Crystal  Symmetry  Method  Result
Sr$_2$LaV$_2$O$_7$  P4bm, no. 100  r2SCAN  maximum atomic magnetic moment μ$_{max}$ 1.18 μ_B; J$_s$ 0.01 T; absolute spin polarisation at the Fermi level 21 %
PrNi$_9$In$_2$  P4/mbm, no. 127  r2SCAN  heat of formation -0.19 eV per atom
PbCu$_{16}$In$_8$B$_7$HSe$_{31}$  P1, no. 1  r²SCANh  calculated energy gap 1.04 eV
CsLiSn$_2$  Fd$\bar{3}$m, no. 227  r²SCAN+rVV10  elastic shear modulus 9 GPa; modulus of elasticity in tension 22 GPa